DFT results

With harmonic transition-state theory on optB88-vdW//rev-vdW-DF2, we obtain for the reaction Mo(PhEt)2* → Mo(cyclo[C(CHCH3)CHCHCHCHCH])(PhEt)* + H* on Mo(110) precovered with 9.1 CO per nm² (1.75 nm² cell, PhEt: ethylbenzene) (remark: the same calculation in rev-vdW-DF2 missed its lab check on clean surfaces' barriers; includes a transfer of charge that depends on the cell, and is probably overstated; may be too fast, as any rise to the separated fragments isn't counted) a 200 °C forward rate constant, log10(k/s⁻¹) of 2.9, a 300 °C forward rate constant, log10(k/s⁻¹) of 4.4 and a 400 °C forward rate constant, log10(k/s⁻¹) of 5.5.

Calculations on Pt(cyclo-CH₂CH₂CHCHCH₂CHCHCH)* → Pt* + cyclo-CH₂CH₂CHCHCH₂CHCHCH* on Pt(111) with harmonic transition-state theory on RPBE//rev-vdW-DF2 (remark: the saddle has no imaginary mode on a rigid slab; the barrier may be too low, as DFT didn't follow the whole path; the barrier may be far too high, as the path may not begin at the reactant's lowest pose; DFT didn't follow the whole path) yield a 200 °C forward rate constant, log10(k/s⁻¹) of -5.9, a 300 °C forward rate constant, log10(k/s⁻¹) of -2.6, a 400 °C forward rate constant, log10(k/s⁻¹) of -0.3 and a log10 of the reverse rate coefficient in s⁻¹ per surface site at 300 °C, for unit coverages of the reacting species of 5.4.

With harmonic transition-state theory on r²SCAN+rVV10//rev-vdW-DF2, we obtain for the reaction cyclo[C(CH2CH3)(SiCl)CHCHCHCH]* → cyclo[C(CH2CH3)(Si)CHCHCHCH]* + Cl* on Co/Si-terminated CoSi2(110) (remark: the same calculation in rev-vdW-DF2 missed its lab check on barriers) a 200 °C forward rate constant, log10(k/s⁻¹) of 7.4, a 300 °C forward rate constant, log10(k/s⁻¹) of 8.5, a 400 °C forward rate constant, log10(k/s⁻¹) of 9.3 and a log10 of the reverse rate coefficient in s⁻¹ per surface site at 300 °C, for unit coverages of the reacting species of 7.1.

With harmonic transition-state theory on RPBE//rev-vdW-DF2, we obtain for the reaction Ir(hfac)(CO)2* → Ir(CF3C(O)CC(CF3)O)(CO)2* + H* on Ir(111) precovered with 1.2 hfac per nm² (1.61 nm² cell, hfac: hexafluoroacetylacetonate) (remark: may be too fast, as any rise to the separated fragments isn't counted) a 200 °C forward rate constant, log10(k/s⁻¹) of -3.4, a 300 °C forward rate constant, log10(k/s⁻¹) of -0.6, a 400 °C forward rate constant, log10(k/s⁻¹) of 1.4 and a log10 of the reactive sticking probability at 300 °C, assuming no blocking by the layer of -15.9.

Calculations on the reaction IrCl(CO)3* → IrCl(CO)2* + CO* on Si-terminated IrSi(011) (axes b < a < c) precovered with 7.6 CH3 per nm² (1.57 nm² surface supercell) with harmonic transition-state theory on optB88-vdW//rev-vdW-DF2 (remark: the same calculation in rev-vdW-DF2 missed its lab check on clean surfaces' barriers; an adsorbed state may be short-lived; the layer rearranges into a higher form than its reference, and a lower one may exist; may be too fast, as any rise to the separated fragments isn't counted) yield a 200 °C forward rate constant, log10(k/s⁻¹) of -1.4, a 300 °C forward rate constant, log10(k/s⁻¹) of 0.6 and a 400 °C forward rate constant, log10(k/s⁻¹) of 2.0.

Calculations on the elementary step AlH(N(CH₃)₂)(ads) → Al(N(CH₃)₂)(ads) + H(ads) on NiAl(100) with Al termination with harmonic transition-state theory on RPBE//rev-vdW-DF2 yield a 200 °C forward rate constant, log10(k/s⁻¹) of 10.3, a 300 °C forward rate constant, log10(k/s⁻¹) of 10.9, a 400 °C forward rate constant, log10(k/s⁻¹) of 11.3 and a log10 of the reverse rate coefficient in s⁻¹ per surface site at 300 °C, for unit coverages of the reacting species of 8.9.

With harmonic transition-state theory on optB88-vdW//rev-vdW-DF2, we obtain for the decomposition SiF₂N(CH₃)₂* → N(CH₃)₂* + SiF₂* on Si/Ti-terminated C54-structured TiSi₂(131) (axes a < b < c) (remark: the same calculation in rev-vdW-DF2 missed its lab check on barriers) a 200 °C forward rate constant, log10(k/s⁻¹) of 8.2, a 300 °C forward rate constant, log10(k/s⁻¹) of 9.1, a 400 °C forward rate constant, log10(k/s⁻¹) of 9.8 and a log10 of the reverse rate coefficient in s⁻¹ per surface site at 300 °C, for unit coverages of the reacting species of 9.1.

Calculations on the reaction Cu(hfac)(vtms)* → Cu(CF3C(O)CC(CF3)O)(vtms)* + H* on Al-terminated θ-CuAl2(001) precovered with 21.9 Cu per nm² (1.83 nm² cell, hfac: hexafluoroacetylacetonate, vtms: vinyltrimethylsilane, SiC5H12) with harmonic transition-state theory on r²SCAN+rVV10//rev-vdW-DF2 (remark: the same calculation in rev-vdW-DF2 missed its lab check on clean surfaces' barriers; the surface itself rearranges; the layer rearranges into a lower form than its reference; it may split as it lands; counts from the reactant's rearranged layer; the top may be too high, as its layer is in a higher form than the reactant's; the layer is metastable; may be too fast, as any rise to the separated fragments isn't counted) yield a 200 °C forward rate constant, log10(k/s⁻¹) of -4.6, a 300 °C forward rate constant, log10(k/s⁻¹) of -1.6 and a 400 °C forward rate constant, log10(k/s⁻¹) of 0.6.

With harmonic transition-state theory on RPBE//rev-vdW-DF2, we obtain for WCl₅(ads) → WCl₄(ads) + Cl(ads) on WSi₂(112) (tetragonal, Si termination, H precoverage 7.2 nm⁻²) (1.24 nm² surface supercell) (remark: the layer rearranges into a higher form than its reference, and a lower one may exist; the surface itself rearranges; may be too fast, as any rise to the separated fragments isn't counted) a 200 °C forward rate constant, log10(k/s⁻¹) of 5.9, a 300 °C forward rate constant, log10(k/s⁻¹) of 7.0 and a 400 °C forward rate constant, log10(k/s⁻¹) of 7.8.

Calculations on the reaction SiH3CH3* → CH3* + SiH3* on Si-terminated MnP-type RhSi(011) (axes b < a < c) precovered with 8.8 CH3 per nm² (1.58 nm² surface supercell) with harmonic transition-state theory on r²SCAN+rVV10//rev-vdW-DF2 (remark: the same calculation in rev-vdW-DF2 missed its lab check on clean surfaces' barriers; the layer rearranges into a lower form than its reference; the layer has a lower arrangement that the search missed; counts from the reactant's rearranged layer; the top may be too high, as its layer is in a higher form than the reactant's; the search may have missed a lower arrangement of the layer; only an estimate, as no saddle converged) yield a 200 °C forward rate constant, log10(k/s⁻¹) of -26.2, a 300 °C forward rate constant, log10(k/s⁻¹) of -19.7 and a 400 °C forward rate constant, log10(k/s⁻¹) of -15.1.

Calculations on adsorbed ZrF₂ reacting with adsorbed H to give adsorbed ZrF plus adsorbed HF on the ZrSi₂(021) surface (axes c < a < b) terminated by Si with harmonic transition-state theory on r²SCAN+rVV10//rev-vdW-DF2 (remark: the same calculation in rev-vdW-DF2 missed its lab check on barriers; the saddle is only one stage's, and another may be higher; DFT didn't follow the whole path) yield a base-10 logarithm of the per-site forward rate constant in s⁻¹ at 200 °C and unit coverages of -10.5, a base-10 logarithm of the per-site forward rate constant in s⁻¹ at 300 °C and unit coverages of -6.2, a base-10 logarithm of the per-site forward rate constant in s⁻¹ at 400 °C and unit coverages of -3.1 and a log10 of the reverse rate coefficient in s⁻¹ per surface site at 300 °C, for unit coverages of the reacting species of 11.2.

With harmonic transition-state theory on r²SCAN+rVV10//rev-vdW-DF2, we obtain for the reaction Al(CH3CH(CH2)CH3)3I* → Al(CH3CH(CH2)CH3)2I* + CH3CH(CH2)CH3* on Al/Cu-terminated η2-CuAl(001) (axes b < c < a) (remark: the same calculation in rev-vdW-DF2 missed its lab check on barriers; no saddle was found on the path) a 200 °C forward rate constant, log10(k/s⁻¹) of 7.0, a 300 °C forward rate constant, log10(k/s⁻¹) of 8.3, a 400 °C forward rate constant, log10(k/s⁻¹) of 9.2 and a log10 of the reverse rate coefficient in s⁻¹ per surface site at 300 °C, for unit coverages of the reacting species of 0.4.

With harmonic transition-state theory on optB88-vdW//rev-vdW-DF2, we obtain for the reaction Al(iPr-amd)* → Al* + iPr-amd* on Al-terminated Ni2Al3(10-11) (iPr-amd: N,N'-diisopropylacetamidinate) (remark: the same calculation in rev-vdW-DF2 missed its lab check on barriers; DFT didn't follow the whole path) a 200 °C forward rate constant, log10(k/s⁻¹) of 3.9, a 300 °C forward rate constant, log10(k/s⁻¹) of 5.7, a 400 °C forward rate constant, log10(k/s⁻¹) of 6.9 and a log10 of the reverse rate coefficient in s⁻¹ per surface site at 300 °C, for unit coverages of the reacting species of -0.4.

Calculations on CH₃C(CH)CH₃* dissociating to CH₃CCH₃* + CH* on Mo/Si-terminated tetragonal MoSi₂ (110) with harmonic transition-state theory on rev-vdW-DF2 (remark: this method missed its lab check on barriers; the barrier may be too low, as DFT didn't follow the whole path) yield a 200 °C forward rate constant, log10(k/s⁻¹) of 7.3, a 300 °C forward rate constant, log10(k/s⁻¹) of 8.5, a 400 °C forward rate constant, log10(k/s⁻¹) of 9.3 and a log10 of the reverse rate coefficient in s⁻¹ per surface site at 300 °C, for unit coverages of the reacting species of 3.1.

Calculations on the dissociation of adsorbed CH₃CHCH into adsorbed CH₃CCH and H on Ni/Si-terminated NiSi(010) (b < a < c setting) with harmonic transition-state theory on optB88-vdW//rev-vdW-DF2 (remark: the same calculation in rev-vdW-DF2 missed its lab check on barriers) yield a 200 °C forward rate constant, log10(k/s⁻¹) of 7.0, a 300 °C forward rate constant, log10(k/s⁻¹) of 8.1, a 400 °C forward rate constant, log10(k/s⁻¹) of 8.8 and a log10 of the reverse rate coefficient in s⁻¹ per surface site at 300 °C, for unit coverages of the reacting species of 5.8.

With harmonic transition-state theory on optB88-vdW//rev-vdW-DF2, we obtain for the decomposition of SiHBr₂* to SiBr₂* and H* on the Sc/Si-terminated (010) surface of ScSi indexed with c < a < b (remark: the same calculation in rev-vdW-DF2 missed its lab check on barriers; an adsorbate has partly split; only an estimate, as no saddle converged) a 200 °C forward rate constant, log10(k/s⁻¹) of 12.4, a 300 °C forward rate constant, log10(k/s⁻¹) of 12.6 and a 400 °C forward rate constant, log10(k/s⁻¹) of 12.8.